Simulation summary

## one Mo atom on substrate-free monolayer 1H-WS₂ with one vacant W site
r²SCAN+rVV10 results
remark: this method missed its lab check
binding energy (at its deepest site, against the free atom, positive if bound): 13.10 eV
energy relative to bulk Mo (at its deepest site): -7.11 eV
energy relative to an adatom on the pristine sheet (at its deepest site): -12.29 eV

## isolated Ti atom on free-standing monolayer 1H-MoS₂ containing a tilt grain boundary of misorientation angle 21.8° made of 5- and 7-membered rings with Mo-Mo homoelemental bonds
RPBE on r²SCAN+rVV10 geometries results
remark: the same calculation in r2SCAN+rVV10 missed its lab check
binding energy (at its deepest site, against the free atom, positive if bound): 5.25 eV
energy relative to the free atom (at the transition state for passing through): -4.08 eV
energy relative to an adatom on the pristine sheet (at its deepest site): -3.17 eV
energy relative to an adatom on the pristine sheet (at the transition state for passing through): -2.00 eV

## Cu [Fm-3m], F-O pair (F on Cu's site and interstitial O), 108-site supercell, 2.73 Å apart, sharing 2 host neighbours, O beside 6 Cu
r2SCAN results
remark: not checked against measurements; the interaction reaches far, so further shells and periodic images may matter
binding energy (positive if they attract): 0.368 eV

## one Cs atom on a substrate-free 1T-PtS₂ single layer with an isolated S vacancy in the upper atomic plane of S
r²SCAN+rVV10 results
remark: this method missed its lab check
binding energy (at its deepest site, against the free atom, positive if bound): 3.46 eV
energy relative to the free atom (at the transition state for passing through): 3.18 eV
energy relative to bulk Cs (at its deepest site): -2.69 eV
energy relative to bulk Cs (at the transition state for passing through): 3.96 eV

## Rh [Fm-3m], N-O pair (interstitial N and interstitial O), 108-site supercell, 2.30 Å apart, sharing 1 host neighbour, N beside 4 Rh, O beside 4 Rh
r2SCAN results
remark: not checked against measurements
binding energy (positive if they attract): -1.064 eV

## lone cobalt adatom on suspended monolayer 1H-MoSe₂ with one Mo vacancy and its entire first Se coordination shell of six atoms also vacant
RPBE on r²SCAN+rVV10 geometries results
remark: the same calculation in r2SCAN+rVV10 missed its lab check; includes a lasting relaxation of the sheet; the empty opening is metastable
binding energy (at its deepest site, against the free atom, positive if bound): 4.89 eV
energy relative to an adatom on the pristine sheet (at its deepest site): -3.31 eV

## isolated Na atom on free-standing monolayer 1H-MoS₂ with one ring bounded by three vacant S columns
RPBE on r²SCAN+rVV10 geometries results
remark: the same calculation in r2SCAN+rVV10 missed its lab check
binding energy (at its deepest site, against the free atom, positive if bound): 2.59 eV
energy relative to the free atom (at the transition state for passing through): 2.07 eV
energy relative to an adatom on the pristine sheet (at its deepest site): -1.72 eV
energy relative to an adatom on the pristine sheet (at the transition state for passing through): 2.94 eV

## Y/1H-MoS₂ free-standing monolayer with one S2 double vacancy, both S atoms of a column removed (one Y atom)
r²SCAN+rVV10 results
remark: this method missed its lab check
binding energy (at its deepest site, against the free atom, positive if bound): 5.49 eV
energy relative to the free atom (at the transition state for passing through): -0.49 eV
energy relative to bulk Y (at its deepest site): -1.16 eV
energy relative to bulk Y (at the transition state for passing through): 3.85 eV
energy relative to an adatom on the pristine sheet (at its deepest site): -2.85 eV
energy relative to an adatom on the pristine sheet (at the transition state for passing through): 2.15 eV

## one Mo atom on free-standing monolayer 1H-MoTe2 with one Mo vacancy
rev-vdW-DF2 on r²SCAN+rVV10 geometries results
remark: the same calculation in r2SCAN+rVV10 missed its lab check
binding energy (at its deepest site, against the free atom, positive if bound): 10.58 eV
energy relative to the free atom (at the transition state for passing through): -3.19 eV
energy relative to an adatom on the pristine sheet (at its deepest site): -9.40 eV
energy relative to an adatom on the pristine sheet (at the transition state for passing through): -2.01 eV

## one Ag atom on free-standing monolayer h-BN with a single B vacancy, at 4% biaxial tension
RPBE on r²SCAN+rVV10 geometries results
remark: the same calculation in r2SCAN+rVV10 missed its lab check
binding energy (at its deepest site, against the free atom, positive if bound): 3.04 eV
energy relative to the free atom (at the transition state for passing through): -1.55 eV
energy relative to an adatom on the pristine sheet (at its deepest site): -3.24 eV
energy relative to an adatom on the pristine sheet (at the transition state for passing through): -1.75 eV

## one Fe atom on free-standing monolayer 1H-WS2 with a vacancy of one W and three of its S neighbours (cut from the upper face)
r²SCAN+rVV10 results
remark: this method missed its lab check
binding energy (at its deepest site, against the free atom, positive if bound): 5.41 eV
energy relative to bulk Fe (at its deepest site): -0.53 eV
energy relative to an adatom on the pristine sheet (at its deepest site): -3.76 eV

## Ru/1H-MoS₂ monolayer with one upper-face S monovacancy (one Ru atom, no substrate)
HSE06+rVV10 on r²SCAN+rVV10 geometries results
remark: the same calculation in r2SCAN+rVV10 missed its lab check
binding energy (at its deepest site, against the free atom, positive if bound): 4.69 eV
energy relative to the free atom (at the transition state for passing through): -0.40 eV
energy relative to an adatom on the pristine sheet (at its deepest site): -2.20 eV
energy relative to an adatom on the pristine sheet (at the transition state for passing through): 2.09 eV

## one Se atom interacting with a free-standing 1H-WS₂ monolayer containing one V_S on its top face
RPBE-D3(0) on r²SCAN+rVV10 geometries results
remark: barely checked against measurements
binding energy (at its deepest site, against the free atom, positive if bound): 4.98 eV

## one Co atom on free-standing pristine monolayer 1H-WS2
HSE06+rVV10 on r²SCAN+rVV10 geometries results
remark: the same calculation in r2SCAN+rVV10 missed its lab check
binding energy (at its deepest site, against the free atom, positive if bound): 1.14 eV
energy relative to the free atom (at the transition state for passing through): 2.20 eV

## one Zn atom on free-standing monolayer 1H-WSe2 with two Se vacancies, one in each face and as close as they can be
r²SCAN+rVV10 results
remark: this method missed its lab check
binding energy (at its deepest site, against the free atom, positive if bound): 0.33 eV
energy relative to the free atom (at the transition state for passing through): 1.57 eV
energy relative to bulk Zn (at its deepest site): 1.36 eV
energy relative to bulk Zn (at the transition state for passing through): 3.26 eV
energy relative to an adatom on the pristine sheet (at its deepest site): -0.14 eV
energy relative to an adatom on the pristine sheet (at the transition state for passing through): 1.75 eV

## one Pd atom on free-standing pristine monolayer 1H-WSe2, at 4% biaxial tension
RPBE on r²SCAN+rVV10 geometries results
remark: the same calculation in r2SCAN+rVV10 missed its lab check
binding energy (at its deepest site, against the free atom, positive if bound): 1.43 eV
energy relative to the free atom (at the transition state for passing through): 1.16 eV

## single Ni atom on freestanding pristine monolayer 1H-TaS₂
RPBE on rev-vdW-DF2 geometries results
remark: the same calculation in r2SCAN+rVV10 missed its lab check
binding energy (at its deepest site, against the free atom, positive if bound): 3.45 eV
energy relative to the free atom (at the transition state for passing through): -0.62 eV

## single Co atom on suspended pristine graphene, 6% biaxial tension applied
HSE06+rVV10 on r²SCAN+rVV10 geometries results
remark: the same calculation in r2SCAN+rVV10 missed its lab check
binding energy (at its deepest site, against the free atom, positive if bound): 0.72 eV
energy relative to the free atom (at the transition state for passing through): 2.04 eV

## one magnesium atom on a free-standing, defect-free hexagonal BN monolayer
HSE06+rVV10 on r²SCAN+rVV10 geometries results
remark: the same calculation in r2SCAN+rVV10 missed its lab check
binding energy (at its deepest site, against the free atom, positive if bound): 0.16 eV
energy relative to the free atom (at the transition state for passing through): 6.81 eV

## lone Pd atom on free-standing defective graphene with a two-atom vacancy
RPBE on r²SCAN+rVV10 geometries results
remark: the same calculation in r2SCAN+rVV10 missed its lab check
binding energy (at its deepest site, against the free atom, positive if bound): 3.05 eV
energy relative to the free atom (at the transition state for passing through): -2.86 eV
energy relative to an adatom on the pristine sheet (at its deepest site): -2.39 eV
energy relative to an adatom on the pristine sheet (at the transition state for passing through): -2.21 eV

## single Al atom on unsupported monolayer hexagonal BN with a one-ring, six-atom pore
RPBE on r²SCAN+rVV10 geometries results
remark: the same calculation in r2SCAN+rVV10 missed its lab check
binding energy (at its deepest site, against the free atom, positive if bound): 4.92 eV
energy relative to an adatom on the pristine sheet (at its deepest site): -4.96 eV

## one Na atom on free-standing monolayer h-BN with a single B vacancy, at 4% biaxial tension
RPBE on r²SCAN+rVV10 geometries results
remark: the same calculation in r2SCAN+rVV10 missed its lab check
binding energy (at its deepest site, against the free atom, positive if bound): 3.73 eV
energy relative to the free atom (at the transition state for passing through): -1.24 eV
energy relative to an adatom on the pristine sheet (at its deepest site): -3.76 eV
energy relative to an adatom on the pristine sheet (at the transition state for passing through): -1.27 eV

## lone iridium adatom on suspended monolayer 1H-WS₂ with one W vacancy and its entire first S coordination shell of six atoms also vacant
rev-vdW-DF2 on r²SCAN+rVV10 geometries results
remark: the same calculation in r2SCAN+rVV10 missed its lab check; the empty opening is metastable
binding energy (at its deepest site, against the free atom, positive if bound): 9.26 eV
energy relative to an adatom on the pristine sheet (at its deepest site): -6.18 eV

## one Cu atom on free-standing monolayer 1H-WS2 with one S vacancy in the upper face
rev-vdW-DF2 on r²SCAN+rVV10 geometries results
remark: the same calculation in r2SCAN+rVV10 missed its lab check
binding energy (at its deepest site, against the free atom, positive if bound): 2.68 eV
energy relative to the free atom (at the transition state for passing through): 2.94 eV
energy relative to an adatom on the pristine sheet (at its deepest site): -1.57 eV
energy relative to an adatom on the pristine sheet (at the transition state for passing through): 4.05 eV